Calculated properties

rev-vdW-DF2 gives the band of the umbrella of CH3 bonded to N (6 modes per cell) at the reacting site after the step O-SiMe3* + Sn(NMe2)4 → O-Sn(NMe2)3* + SiMe3(NMe2) (earlier: SiMe3(NMe2) binds at O-H and loses NMe2 as HNMe2) on Q³ α-cristobalite SiO2(101) surface (4.9 SiOH nm⁻²) (A_cell = 1.6 nm²) (remark: such values missed their lab check in r2SCAN+rVV10; the product may have lower forms) a harmonic wavenumber (intensity-weighted mean) of 1403 cm-1.